According to DFT (PBEsol), Zr₅Nb (C2/m, monoclinic) has a DOS within ~0.2 eV of EF of 1.515 states/eV per atom. At the PET-OMAD-S (machine-learned potential) level, NbW3CN3 (P-6m2) (remark: without LO-TO splitting) shows a top zone-centre optical mode of 642 cm^-1. At the SevenNet-l3i5 (machine-learned potential) level, ZrV₂C₂ (Immm, orthorhombic) shows a volume per atom of 12.4 Å³ per atom. At the HSE06+D3(BJ) level, In₅GaSe₃S₃ (P3m1, trigonal) (+2.25% biaxial strain parallel to (0001)) (remark: without LO-TO splitting) shows a top zone-centre optical mode of 283 cm^-1. At the DFT (PBEsol) level, Ti₄TaV₃Mn₂ (Amm2, orthorhombic) (+1% uniaxial deformation along [100]) (remark: without LO-TO splitting) shows a top zone-centre optical mode of 310 cm^-1. At the DFT (r2SCAN) level, In₄Al₂PSb₅ (P3m1, trigonal) (biaxially strained by +3% in the (0001) plane, cell otherwise fixed) shows a lowest optical phonon frequency at Γ (imaginary shown as negative) of 26.14 cm^-1. According to DFT-LDA, Ti₂Au (I4/mcm, tetragonal) (remark: doubtful: it includes the strain energy of another functional's geometry) has a ΔHf of -0.14 eV/atom. At the DFT (PBEsol) level, Y₂NiZn (P4/mmm, tetragonal) (remark: doubtful) shows a phonon resistivity ρph perpendicular to c at room temperature of 25.29 μΩ·cm, a phonon resistivity ρph parallel to c at room temperature of 32.91 μΩ·cm, a λep of 0.404 and an electron MFP at room temperature of 5.111 nm.